{"compound": "Cu (100), bare", "system": "reaction Ru(tmm)(CO)3 → Ru(tmm)(CO)2* + CO* (Ru(tmm)(CO)3 = tricarbonyl(trimethylenemethane)ruthenium) at a full inhibitor layer of butanethiol (bound by BuSH → C4H9S* + ½ H2; 5.9 per nm²), lateral cell area: 1.01 nm²", "method": "r2SCAN+rVV10", "remark": "a surface atom is drawn up, over an unknown barrier; an unconfirmed saddle", "net Bader charge of the reacting Cu atom at the TS [e]": 0.56, "net Bader charge of the reacting Ru atom at the TS [e]": 0.71, "net Bader charge of the reacting C atom at the TS [e]": 0.89}